{"formula": "Co segregated at the Σ5 (310)[001] symmetric tilt grain boundary in fcc Ir", "case": "X_Ir substitutional at the GB, distance to GB plane 2.3 Å, one X atom per 0.94 nm²", "xc": "r2SCAN meta-GGA", "remark": "this method missed its lab check", "E_seg relative to a substitutional site in bulk Ir (negative if bound) [eV]": 0.07}